Formula, Space group, Case, Theory, Remark, Result
4H-silicon carbide, P6_3mc, "substitutional Pt on the Si site (Pt(Si)), 4H structure, defect on Si_h with net charge -1 and 3 unpaired electrons, carrier scattering not included, 1e20 defects per cm³, mean over crystal directions", PBEsol (partly with r2SCAN force constants) + T-matrix and Boltzmann transport, "the same calculation in r2SCAN missed its lab check on dopants that give free carriers; the defect's scattering is probably a little low; leaves out scattering by the defect's spin or reorientation; from a small supercell, whose images affect the defect strongly", lattice thermal conductivity at 300 K (with only the defect's force-constant change) 261 W/(m K)
otherwise clean GaAs(110) surface, -, "reaction PH3(g) + CH3* → PH2* + CH4(g) (exchange with a surface group; the molecule's H atom bonds to the surface group's C atom, and the rest of the molecule stays on the surface) at a surface Ga atom, neighbouring As atom carrying H, lateral cell area 1.35 nm²", r2SCAN+rVV10, -, Bader charge of the reacting Ga atom at the transition state 0.89 e; Bader charge of the reacting C atom at the transition state -0.46 e; Bader charge of the reacting P atom at the transition state 0.81 e; Bader charge of the reacting H atom at the transition state 0.21 e